According to r²SCAN, Hf2ZrN (Cmmm) has an electronic density of states near the Fermi level (within about 0.2 eV) of 0.417 states/eV per atom and an average band velocity magnitude at EF of 4.272 10⁵ m/s.